gaseous Co(CO)3(NO), name: tricarbonyl(nitrosyl)cobalt by binary-encounter-Bethe (BEB) theory on G0W0 levels//ωB97X-D3(BJ) (remark: not checked against measurements; spin-contaminated) → electron-impact TICS at 70 eV 15.1 Å², electron-impact TICS at 100 eV 15.8 Å², electron-impact TICS at 200 eV 14.1 Å², electron-impact TICS at 500 eV 9.19 Å², electron-impact TICS at 1000 eV 5.84 Å²
gaseous Se(SMe)2, name: bis(methanethiolato)selenium by binary-encounter-Bethe (BEB) theory on G0W0 levels//ωB97X-D3(BJ) (remark: not checked against measurements) → electron-impact TICS at 70 eV 19.0 Å², electron-impact TICS at 100 eV 17.8 Å², electron-impact TICS at 200 eV 13.3 Å², electron-impact TICS at 500 eV 7.48 Å², electron-impact TICS at 1000 eV 4.45 Å²
gaseous Co(CF3)(CO)4, name: tetracarbonyl(trifluoromethyl)cobalt by binary-encounter-Bethe (BEB) theory on Hartree-Fock orbitals with an ωB97M-V threshold (remark: not checked against measurements; its ionization threshold is unsure) → electron-impact TICS at 70 eV 15.6 Å², electron-impact TICS at 100 eV 16.8 Å², electron-impact TICS at 200 eV 15.5 Å², electron-impact TICS at 500 eV 10.4 Å², electron-impact TICS at 1000 eV 6.64 Å²
gaseous thiophene by binary-encounter-Bethe (BEB) theory on G0W0 levels//ωB97X-D3(BJ) (remark: not checked against measurements) → electron-impact TICS at 70 eV 13.1 Å², electron-impact TICS at 100 eV 12.6 Å², electron-impact TICS at 200 eV 9.74 Å², electron-impact TICS at 500 eV 5.61 Å², electron-impact TICS at 1000 eV 3.37 Å²
gaseous ZnCl(NMe2), name: chloro(dimethylamido)zinc by binary-encounter-Bethe (BEB) theory on G0W0 levels//ωB97X-D3(BJ) (remark: not checked against measurements) → electron-impact TICS at 70 eV 14.5 Å², electron-impact TICS at 100 eV 14.3 Å², electron-impact TICS at 200 eV 11.8 Å², electron-impact TICS at 500 eV 7.30 Å², electron-impact TICS at 1000 eV 4.57 Å²
gaseous MgCp(SMe), name: (cyclopentadienyl)(methanethiolato)magnesium by binary-encounter-Bethe (BEB) theory on G0W0 levels//ωB97X-D3(BJ) (remark: not checked against measurements) → electron-impact TICS at 70 eV 22.1 Å², electron-impact TICS at 100 eV 21.0 Å², electron-impact TICS at 200 eV 16.0 Å², electron-impact TICS at 500 eV 9.12 Å², electron-impact TICS at 1000 eV 5.46 Å²
gaseous MnI2, name: manganese diiodide by binary-encounter-Bethe (BEB) theory on G0W0 levels//ωB97X-D3(BJ) (remark: not checked against measurements) → electron-impact TICS at 70 eV 14.2 Å², electron-impact TICS at 100 eV 13.2 Å², electron-impact TICS at 200 eV 9.96 Å², electron-impact TICS at 500 eV 5.72 Å², electron-impact TICS at 1000 eV 3.45 Å²